DFT-r2SCAN gives orthorhombic Ti-Sn-Bi compound TiSnBi (#70) a titanium 3d occupation number per atom of 3.0, a Ti 3d-band center vs. EF (occupied states) of -1.33 eV, a tin 5s occupation number per atom of 1.6, a Sn 5s-band center vs. EF (occupied states) of -7.06 eV, a tin 5p occupation number per atom of 2.7 and a Sn 5p-band center vs. EF (occupied states) of -2.63 eV.
r2SCAN+U gives NiMnSc2O6 (P21/c) an oxygen 2p occupation number per atom of 5.0 and an occupied O 2p band center relative to the valence band maximum of -3.00 eV.
DFT-r2SCAN predicts that tetragonal Ru-Rh-Al compound RuRh4Al5 (#123) has a ruthenium 4d occupation number per atom of 7.7, a Ru 4d-band center vs. EF (occupied states) of -2.27 eV, a rhodium 4d occupation number per atom of 8.5, a Rh 4d-band center vs. EF (occupied states) of -3.32 eV, an aluminum 3p occupation number per atom of 2.0 and an Al 3p-band center vs. EF (occupied states) of -4.45 eV.
DFT-r2SCAN predicts that orthorhombic Y3IrPtAl2Sn2 (#38) has an aluminum 3p occupation number per atom of 2.2, an Al 3p-band center vs. EF (occupied states) of -3.33 eV, a tin 5s occupation number per atom of 1.3, a Sn 5s-band center vs. EF (occupied states) of -7.75 eV, a tin 5p occupation number per atom of 3.0 and a Sn 5p-band center vs. EF (occupied states) of -2.45 eV.
DFT-r2SCAN predicts that LaCu2Sn (P63/mmc) has a lanthanum 5d occupation number per atom of 2.4, a La 5d-band center vs. EF (occupied states) of -2.03 eV, a lanthanum 4f occupation number per atom of 0.2, a La 4f-band center vs. EF (occupied states) of -1.69 eV, a copper 3d occupation number per atom of 9.7 and a Cu 3d-band center vs. EF (occupied states) of -2.94 eV.
DFT-r2SCAN predicts that tetragonal magnesium cobalt phosphide (MgCoP) (#129) has a cobalt 3d occupation number per atom of 8.1, a Co 3d-band center vs. EF (occupied states) of -2.13 eV, a phosphorus 3p occupation number per atom of 4.3 and a P 3p-band center vs. EF (occupied states) of -4.82 eV.
r2SCAN+rVV10 predicts that C20H39N5O7 (P1) has a carbon 2p occupation number per atom of 2.8, an occupied C 2p band center relative to the valence band maximum of -5.10 eV, a hydrogen 1s occupation number per atom of 0.6, an occupied H 1s band center relative to the valence band maximum of -5.18 eV, an oxygen 2p occupation number per atom of 4.7 and an occupied O 2p band center relative to the valence band maximum of -2.95 eV.
DFT-r2SCAN predicts that tetragonal Cu-Ag-Au compound CuAgAu2 (#139) has a copper 3d occupation number per atom of 9.8, a Cu 3d-band center vs. EF (occupied states) of -2.35 eV, a silver 4d occupation number per atom of 9.9, an Ag 4d-band center vs. EF (occupied states) of -4.82 eV, a gold 5d occupation number per atom of 9.8 and an Au 5d-band center vs. EF (occupied states) of -4.63 eV.
DFT-r2SCAN predicts that orthorhombic La-Y-Pd-Ga compound LaYPd4Ga2 (#26) has a lanthanum 5d occupation number per atom of 2.1, a La 5d-band center vs. EF (occupied states) of -2.58 eV, a lanthanum 4f occupation number per atom of 0.2, a La 4f-band center vs. EF (occupied states) of -2.16 eV, an yttrium 4d occupation number per atom of 1.8 and an Y 4d-band center vs. EF (occupied states) of -2.53 eV.
r2SCAN+rVV10 gives trigonal potassium nickel telluride (KNi2Te3) (#164) a potassium 3p occupation number per atom of 6.0, an occupied K 3p band center relative to the valence band maximum of -14.75 eV, a nickel 3d occupation number per atom of 8.9, an occupied Ni 3d band center relative to the valence band maximum of -1.82 eV, a tellurium 5s occupation number per atom of 1.8 and an occupied Te 5s band center relative to the valence band maximum of -11.55 eV.
DFT-r2SCAN gives tetragonal Mn5Al2SiB2 (#127) a manganese 3d occupation number per atom of 6.0, a Mn 3d-band center vs. EF (occupied states) of -2.54 eV, an aluminum 3p occupation number per atom of 2.2, an Al 3p-band center vs. EF (occupied states) of -4.79 eV, a silicon 3p occupation number per atom of 2.9 and a Si 3p-band center vs. EF (occupied states) of -4.76 eV.
r2SCAN+rVV10 gives monoclinic K2EuSiSe5 (#14) a selenium 4p occupation number per atom of 4.6 and an occupied Se 4p band center relative to the valence band maximum of -3.82 eV.